Computed values

Q: What does r2SCAN give for Y₃N₂ (R3̄m)?
A: The shear modulus G is 49 GPa and the elastic modulus (E) is 126 GPa.

Q: What does r2SCAN give for La₂SbO (P4/nmm)?
A: The shear modulus G is 35 GPa and the elastic modulus (E) is 91 GPa.

Q: What does r2SCAN+U give for SnFe₆ZnCa₈Si₁₆O₄₈ (C2)?
A: The shear modulus G is 51 GPa and the elastic modulus (E) is 132 GPa.

Q: What does r2SCAN give for La₂Si₃O₉ (P6₃/m)?
A: The shear modulus G is 32 GPa and the elastic modulus (E) is 81 GPa.

Task: estimate the r2SCAN+rVV10 result for InMgSc₃ (I4mm).
Answer: shear modulus G 35 GPa and elastic modulus (E) 89 GPa

Q: What does r2SCAN+rVV10 give for Hg8Cd3OsTe8S4 (Cm)?
A: The shear modulus G is 11 GPa and the elastic modulus (E) is 30 GPa.

Task: estimate the r2SCAN result for RuCs₂O₄ (Pnma).
Answer: shear modulus G 10 GPa and elastic modulus (E) 26 GPa

Q: What does r2SCAN+U give for Cu₃NaO₂ (Ibam)?
A: The shear modulus G is 20 GPa and the elastic modulus (E) is 56 GPa.

Task: estimate the r2SCAN+rVV10 result for BiInBa (Pnma).
Answer: shear modulus G 15 GPa and elastic modulus (E) 38 GPa

Task: estimate the r2SCAN result for NiSbTe (P2₁3).
Answer: shear modulus G 51 GPa and elastic modulus (E) 128 GPa

Q: What does r2SCAN give for BaMg(CO3)2 (R-3c)?
A: The shear modulus G is 29 GPa and the elastic modulus (E) is 77 GPa.

Task: estimate the r2SCAN result for ZrMoN2 (P63/mmc).
Answer: shear modulus G 126 GPa and elastic modulus (E) 330 GPa

Q: What does r2SCAN give for MoNCl₃ (P1̄)?
A: The shear modulus G is 4 GPa and the elastic modulus (E) is 11 GPa.

Task: estimate the r2SCAN result for PrAsO4 (I41/a).
Answer: shear modulus G 61 GPa and elastic modulus (E) 161 GPa

Q: What does r2SCAN give for Ti3Nb2Mo (P21/m)?
A: The shear modulus G is 46 GPa and the elastic modulus (E) is 126 GPa.

Q: What does r2SCAN give for Cu₂La₅ (C2/c)?
A: The shear modulus G is 11 GPa and the elastic modulus (E) is 29 GPa.